Computed values

* KSrVCl6 (P-31c): r2SCAN+U+rVV10 magnetisation 0.089 T
* Ti2W (I4/mmm): DFT (r2SCAN) plasma frequency 4.94 eV, rms Fermi velocity 3.70 ×10⁵ m/s, resistivity times mean free path 7.87 ×10⁻¹⁶ Ω m², lowest plasma frequency 3.53 eV, highest plasma frequency 5.51 eV, resistivity times mean free path along best axis 6.35 ×10⁻¹⁶ Ω m²
* FeRh2Pt9 (P4/mmm): r2SCAN+SOC magnetic anisotropy constant 1.33 MJ/m³, magnetic anisotropy energy 1.5 meV per magnetic atom
* Sc4MgNi5 (P4/mmm): DFT (r2SCAN) width of hyperbolic range 0.00 eV, mean interband ε2 from 800 to 2500 nm 19
* Ti2V2Al3 (Cmmm): DFT (r2SCAN) field gradient Vzz (Ti) 2.34 ×10²¹ V/m², field gradient's asymmetry (Ti) 0.53, quadrupole coupling size (Ti) 14.0 MHz, highest NQR line (Ti) 2.91 MHz, field gradient Vzz (V) -0.96 ×10²¹ V/m², field gradient's asymmetry (V) 0.34
* Pd2Zn3Al (C2/c): DFT (r2SCAN) elastic constant (C11) 262 GPa, elastic constant (C12) 105 GPa, elastic constant (C13) 73.2 GPa, elastic constant (C22) 206 GPa, elastic constant (C23) 112 GPa, elastic constant (C33) 240 GPa
* UICl2 (Cmcm): r2SCAN+rVV10 band centre from the valence band top (filled shells, Cl 3p) -4.90 eV
* C10H18N4O6 (P-1): r2SCAN+rVV10 shifted to the HSE06 gap onset of direct absorption at 1 per μm 6.07 eV, computed onset above band gap 0.23 eV, onset of direct absorption at 10 per μm 7.07 eV, direct absorption at 589 nm 0.00 per μm, efficiency of an ideal solar cell 0.5 μm thick by direct absorption 0.0 %